Computed values

At the r2SCAN level, tetragonal CoGa5Zr (P4/mmm, no. 123) shows a λ at the reflectance dip of 580 nm and a reflectivity at the dip of 46 %.
At the HSE06 level, triclinic F8MoSn2 (P-1, no. 2) shows a max abs(m) in Mo atomic spheres of 1.09 μ_B.
At the r2SCAN shifted to the HSE06 gap level, orthorhombic AlInMgS4 (Imma, no. 74) shows a real part of the refractive index for E ∥ a at 589 nm of 2.49, a refractive index along the b axis at 589 nm of 2.46 and a nc(589 nm) of 2.49.
According to r2SCAN, cubic ordered Cs0.875Na0.125Si (Pa-3, no. 205) has a mean atoms-in-molecules (AIM) basin volume for Cs of 43.2 Å^3, a mean atoms-in-molecules (AIM) basin volume for Na of 10.6 Å^3 and a mean atoms-in-molecules (AIM) basin volume for Si of 38.2 Å^3.
At the r2SCAN+rVV10 level, orthorhombic GeSe4Th5 (Immm, no. 71) shows a reflectance at 450 nm of 27 %, a reflectance at 550 nm of 35 %, a reflectance at 633 nm of 56 % and a reflectance at 650 nm of 58 %.
At the r2SCAN level, Ba2Rh3AgSn4 (P-4m2) shows a ρ_calc of 8.03 g/cc.
According to r2SCAN, Mg2O(SO4) (C2/m) has an electron effective mass for density of states calculations of 0.51 m_e, a 300 K effective density of conduction-band states NC of 9e+18 cm⁻³, an energy separation between the two lowest conduction bands of 2.21 eV, an effective mass of holes of 5.8 m_e, a density-of-states mass md* for holes of 9.1 m_e and a Nv at 300 K of 6.9e+20 cm⁻³.
According to r2SCAN+rVV10, rhombohedral BiSbY2 (R-3m, no. 166) has a mean atoms-in-molecules (AIM) basin volume for Y of 17.1 Å^3, a mean atoms-in-molecules (AIM) basin volume for Bi of 44.1 Å^3 and a mean atoms-in-molecules (AIM) basin volume for Sb of 42.9 Å^3.
According to r2SCAN+rVV10 shifted to the HSE06 gap, monoclinic Na2Zn2(C2O4)3·2H2O (P21/c, no. 14) has a n at 589 nm along the indicatrix axis 9° from the crystallographic c axis of 1.51, a refractive index along the b axis at 589 nm of 1.63 and a refractive index nearly perpendicular to (100) at a wavelength of 589 nm of 1.65.
At the r2SCAN level, hexagonal AgCaSi (P-6m2, no. 187) shows a mean atoms-in-molecules (AIM) basin volume for Ca of 13.6 Å^3, a mean atoms-in-molecules (AIM) basin volume for Ag of 24.8 Å^3 and a mean atoms-in-molecules (AIM) basin volume for Si of 24.8 Å^3.
At the r2SCAN level, tetragonal SbScTi (I4/mmm, no. 139) shows an elastic stiffness constant C11 of 118 GPa, an elastic stiffness constant C12 of 57.9 GPa, an elastic stiffness constant C13 of 63.8 GPa, an elastic stiffness constant C33 of 178 GPa, an elastic stiffness constant C44 of 49.4 GPa and an elastic stiffness constant C66 of 89.7 GPa.
At the r2SCAN level, tetragonal KNaCmTaO5 (P4/nmm, no. 129) shows a theoretical bandgap energy of 3.00 eV.
At the r2SCAN level, CaAgGe2O6 (C2/c) shows an electron band mass of 21.00 m_e.
According to r2SCAN, trigonal Au3Zn2Zr (P-3m1, no. 164) has a V/N of 17.2 Å³/atom.
At the r2SCAN level, DyCo2Ge2 (I4/mmm) shows a principal EFG component Vzz at the Co site of 2.20 ×10²¹ V/m², a Co quadrupolar asymmetry parameter ηQ of 0.93, a magnitude of CQ(Co) of 22.4 MHz, a highest nuclear quadrupole resonance frequency of cobalt of 4.35 MHz, a principal EFG component Vzz at the Ge site of 7.89 ×10²¹ V/m² and a Ge quadrupolar asymmetry parameter ηQ of 0.07.
At the HSE06 level, monoclinic Br5LaLiRb (C2/c, no. 15) shows a theoretical bandgap energy of 5.36 eV.